{"compound": "CdZn4S2Te3", "space_group": "Cm, no. 8", "system": "neutral Zn vacancy defect (site 1 of 4), supercell of 30 atoms", "method": "DFT-r2SCAN", "mean radial shift ⟨Δr⟩ of the defect's first neighbours (negative if inward) [Å]": 0.142, "maximum host-atom displacement [Å]": 0.290}
{"compound": "MnZnFe4O8", "space_group": "F-43m, no. 216", "system": "neutral Fe vacancy defect, supercell of 28 atoms", "method": "DFT-PBEsol", "mean radial shift ⟨Δr⟩ of the defect's first neighbours (negative if inward) [Å]": 0.170, "maximum host-atom displacement [Å]": 0.282}
{"compound": "Pb5CdS6", "space_group": "P-3m1, no. 164", "system": "neutral S vacancy defect (site 2 of 3), supercell of 36 atoms", "method": "DFT-r2SCAN", "mean radial shift ⟨Δr⟩ of the defect's first neighbours (negative if inward) [Å]": -0.089, "maximum host-atom displacement [Å]": 0.114}
{"compound": "Ti2Pd5", "space_group": "P-1", "system": "neutral Pd vacancy (next to 9 Pd and 3 Ti), 28-atom cell", "method": "DFT-r2SCAN", "mean radial shift ⟨Δr⟩ of the defect's first neighbours (negative if inward) [Å]": -0.051, "maximum host-atom displacement [Å]": 0.132}
{"compound": "Hf2TiRh2NiAl3", "space_group": "Amm2, no. 38", "system": "neutral Al-on-Rh antisite defect, supercell of 27 atoms", "method": "DFT-r2SCAN", "mean radial shift ⟨Δr⟩ of the defect's first neighbours (negative if inward) [Å]": 0.071, "maximum host-atom displacement [Å]": 0.113}
{"compound": "BaMn2Sn2", "space_group": "I4/mmm, no. 139", "system": "neutral Sn-on-Mn antisite defect, supercell of 25 atoms", "method": "DFT-PBEsol", "mean radial shift ⟨Δr⟩ of the defect's first neighbours (negative if inward) [Å]": 0.175, "maximum host-atom displacement [Å]": 0.191}
{"compound": "CaTl2HgF6", "space_group": "P1, no. 1", "system": "neutral Tl vacancy defect (6-fold site), supercell of 30 atoms", "method": "DFT-HSE06", "mean radial shift ⟨Δr⟩ of the defect's first neighbours (negative if inward) [Å]": 0.429, "maximum host-atom displacement [Å]": 0.691}
{"compound": "YZr3N4", "space_group": "Cmmm", "system": "neutral N vacancy (next to 1 Y and 5 Zr), 32-atom cell", "method": "DFT-r2SCAN", "mean radial shift ⟨Δr⟩ of the defect's first neighbours (negative if inward) [Å]": 0.072, "maximum host-atom displacement [Å]": 0.086}
{"compound": "HgP2", "space_group": "P-3m1, no. 164", "system": "neutral Hg vacancy defect, supercell of 27 atoms", "method": "rVV10", "mean radial shift ⟨Δr⟩ of the defect's first neighbours (negative if inward) [Å]": -0.038, "maximum host-atom displacement [Å]": 0.089}
{"compound": "CdHg5Te6", "space_group": "P3m1, no. 156", "system": "neutral Hg-on-Te antisite defect (site 3 of 6), supercell of 36 atoms", "method": "DFT-r2SCAN", "mean radial shift ⟨Δr⟩ of the defect's first neighbours (negative if inward) [Å]": 0.042, "maximum host-atom displacement [Å]": 0.241}
{"compound": "Cd2InSbO6", "space_group": "R3, no. 146", "system": "neutral Sb-on-Cd antisite defect (6-fold site), supercell of 30 atoms", "method": "DFT-r2SCAN", "mean radial shift ⟨Δr⟩ of the defect's first neighbours (negative if inward) [Å]": -0.055, "maximum host-atom displacement [Å]": 0.184}
{"compound": "Sr2Au6AgZn", "space_group": "C2/m, no. 12", "system": "neutral Au vacancy defect (site 1 of 2), supercell of 30 atoms", "method": "DFT-r2SCAN", "mean radial shift ⟨Δr⟩ of the defect's first neighbours (negative if inward) [Å]": -0.027, "maximum host-atom displacement [Å]": 0.144}
{"compound": "ScCo4Al8", "space_group": "I4/mmm, no. 139", "system": "neutral Al vacancy defect (next to 5 Al, 4 Co and 1 Sc), supercell of 26 atoms", "method": "DFT-r2SCAN", "mean radial shift ⟨Δr⟩ of the defect's first neighbours (negative if inward) [Å]": -0.017, "maximum host-atom displacement [Å]": 0.259}
{"compound": "Na6S2O9", "space_group": "I4/mmm, no. 139", "system": "neutral O vacancy defect (6-fold site), supercell of 34 atoms", "method": "DFT-HSE06", "mean radial shift ⟨Δr⟩ of the defect's first neighbours (negative if inward) [Å]": 0.097, "maximum host-atom displacement [Å]": 0.122}
{"compound": "CaMg2Rh", "space_group": "Cmcm, no. 63", "system": "neutral Rh-on-Mg antisite defect, supercell of 32 atoms", "method": "DFT-r2SCAN", "mean radial shift ⟨Δr⟩ of the defect's first neighbours (negative if inward) [Å]": -0.065, "maximum host-atom displacement [Å]": 0.143}
{"compound": "Ga2AlAsSb2", "space_group": "Pm", "system": "neutral Ga vacancy (site 4 of 4), 24-atom cell", "method": "DFT-r2SCAN", "mean radial shift ⟨Δr⟩ of the defect's first neighbours (negative if inward) [Å]": -0.198, "maximum host-atom displacement [Å]": 0.281}
{"compound": "Mg3YCu8", "space_group": "P1, no. 1", "system": "neutral Mg vacancy defect (next to 12 Cu, 1 Mg and 3 Y), supercell of 36 atoms", "method": "DFT-r2SCAN", "mean radial shift ⟨Δr⟩ of the defect's first neighbours (negative if inward) [Å]": -0.008, "maximum host-atom displacement [Å]": 0.353}
{"compound": "Y5CS5", "space_group": "P-1", "system": "neutral Y vacancy (site 2 of 3), 33-atom cell", "method": "DFT-r2SCAN", "mean radial shift ⟨Δr⟩ of the defect's first neighbours (negative if inward) [Å]": 0.115, "maximum host-atom displacement [Å]": 0.364}
{"compound": "WCl4", "space_group": "C2/m, no. 12", "system": "neutral W vacancy defect, supercell of 40 atoms", "method": "r2SCAN+rVV10", "mean radial shift ⟨Δr⟩ of the defect's first neighbours (negative if inward) [Å]": 0.086, "maximum host-atom displacement [Å]": 0.500}
{"compound": "CdZn5S3Se3", "space_group": "Cm", "system": "neutral S-on-Se antisite (site 3 of 3), 36-atom cell", "method": "DFT-HSE06", "mean radial shift ⟨Δr⟩ of the defect's first neighbours (negative if inward) [Å]": -0.085, "maximum host-atom displacement [Å]": 0.087}
{"compound": "WMnPd14", "space_group": "P4/mmm", "system": "neutral Pd vacancy (site 2 of 5), 32-atom cell", "method": "DFT-r2SCAN", "mean radial shift ⟨Δr⟩ of the defect's first neighbours (negative if inward) [Å]": -0.018, "maximum host-atom displacement [Å]": 0.033}
{"compound": "SrZnBiH", "space_group": "P3m1, no. 156", "system": "neutral Sr vacancy defect, supercell of 36 atoms", "method": "DFT-r2SCAN", "mean radial shift ⟨Δr⟩ of the defect's first neighbours (negative if inward) [Å]": 0.210, "maximum host-atom displacement [Å]": 0.223}
{"compound": "Au12Ag3Zn", "space_group": "P4/mmm, no. 123", "system": "neutral Au vacancy defect (site 1 of 5), supercell of 32 atoms", "method": "DFT-r2SCAN", "mean radial shift ⟨Δr⟩ of the defect's first neighbours (negative if inward) [Å]": -0.033, "maximum host-atom displacement [Å]": 0.051}
{"compound": "Ti3Pt2Ga", "space_group": "P4/mmm, no. 123", "system": "neutral Ga vacancy defect, supercell of 24 atoms", "method": "DFT-r2SCAN", "mean radial shift ⟨Δr⟩ of the defect's first neighbours (negative if inward) [Å]": -0.019, "maximum host-atom displacement [Å]": 0.094}
{"compound": "Ca2Cu4ZnGe3", "space_group": "P-4m2, no. 115", "system": "neutral Zn-on-Cu antisite defect (site 2 of 3), supercell of 30 atoms", "method": "DFT-PBEsol", "mean radial shift ⟨Δr⟩ of the defect's first neighbours (negative if inward) [Å]": 0.070, "maximum host-atom displacement [Å]": 0.072}
{"compound": "TaMo4N5", "space_group": "Amm2, no. 38", "system": "neutral N vacancy defect (site 2 of 5), supercell of 50 atoms", "method": "DFT-r2SCAN", "mean radial shift ⟨Δr⟩ of the defect's first neighbours (negative if inward) [Å]": -0.001, "maximum host-atom displacement [Å]": 0.084}
{"compound": "ZrNb5N6", "space_group": "P-6m2, no. 187", "system": "neutral N vacancy defect (site 3 of 3), supercell of 48 atoms", "method": "DFT-r2SCAN", "mean radial shift ⟨Δr⟩ of the defect's first neighbours (negative if inward) [Å]": -0.004, "maximum host-atom displacement [Å]": 0.050}
{"compound": "MgZn5S3Te3", "space_group": "P3m1, no. 156", "system": "neutral Zn vacancy defect (site 1 of 5), supercell of 36 atoms", "method": "DFT-r2SCAN", "mean radial shift ⟨Δr⟩ of the defect's first neighbours (negative if inward) [Å]": 0.093, "maximum host-atom displacement [Å]": 0.230}
{"compound": "HfZrAu2", "space_group": "P4mm", "system": "neutral Hf-on-Zr antisite, 32-atom cell", "method": "DFT-r2SCAN", "mean radial shift ⟨Δr⟩ of the defect's first neighbours (negative if inward) [Å]": -0.008, "maximum host-atom displacement [Å]": 0.014}
{"compound": "Ni14GaAl", "space_group": "P4/mmm, no. 123", "system": "neutral Ni vacancy defect (site 4 of 5), supercell of 32 atoms", "method": "DFT-r2SCAN", "mean radial shift ⟨Δr⟩ of the defect's first neighbours (negative if inward) [Å]": -0.028, "maximum host-atom displacement [Å]": 0.033}
{"compound": "Cu9ZnGa2", "space_group": "P4/mmm, no. 123", "system": "neutral Cu-on-Ga antisite defect, supercell of 48 atoms", "method": "DFT-r2SCAN", "mean radial shift ⟨Δr⟩ of the defect's first neighbours (negative if inward) [Å]": -0.018, "maximum host-atom displacement [Å]": 0.019}
{"compound": "CsRbK2OI2", "space_group": "I4mm", "system": "neutral Cs-on-Rb antisite, 35-atom cell", "method": "DFT-r2SCAN", "mean radial shift ⟨Δr⟩ of the defect's first neighbours (negative if inward) [Å]": 0.001, "maximum host-atom displacement [Å]": 0.115}